| Compound | Space group | Method | Vzz(Gd) [×10²¹ V/m²] | Electric field gradient asymmetry η at the gadolinium nucleus | Magnitude of CQ(Gd) [MHz] | Highest Gd NQR frequency [MHz] |
|---|---|---|---|---|---|---|
| GdIr2Si2 | P4/nmm | r2SCAN | 7.50 | 0.00 | 230 | 115 |